First-principles data

crystal	symmetry	system	functional	remark	result
Mg2Cd2HgSe5	Imm2	-	r2SCAN	-	calculated smallest valence-to-conduction band gap at the same k-point 1.434 eV
monoclinic YScAg4	No. 12	(010) plane strained biaxially by +1%	r²SCAN+SOC	-	density of electronic states g(E) within roughly 0.2 eV on either side of the Fermi level 0.386 states/eV per atom; energy relative to the unstrained structure 1.383 meV atom⁻¹; average of the two in-plane principal stresses (tension taken as positive) 1.142 GPa
LaZrCo2Pb2	P-3m1	-	HSE06	-	volume 21.6 A^3/atom
monoclinic Cu10InSn	No. 12	(010) plane strained biaxially by -2.4%	r²SCAN+SOC	doubtful	density of electronic states g(E) within roughly 0.4 eV on either side of the Fermi level 0.263 states/eV per atom
orthorhombic HfTaAl2	No. 65	-	PBEsol	-	ν (Hill average) 0.285; polycrystalline P-wave velocity 4.840 km s⁻¹; polycrystalline shear wave velocity 2.652 km s⁻¹; Debye temperature derived from elastic moduli 340.9 K
tetragonal HfZrV2Ge2	No. 107	in the unit cell of HfZrNb2Ge2	r2SCAN	-	average nearest-neighbor distance ⟨dNN⟩ 2.734 Å; mean distance d_avg of the 8 nearest atoms from the V site 2.710 Å
CsNa2Bi	Fm-3m	on the lattice of CsNa2Sb	HSE06	-	average nearest-neighbor distance ⟨dNN⟩ 3.494 Å; mean distance d_avg of the 8 nearest atoms from the Bi site 3.494 Å
LaGaSe2	P21	at 4 GPa	AM05	-	calculated smallest valence-to-conduction band gap at the same k-point 0.587 eV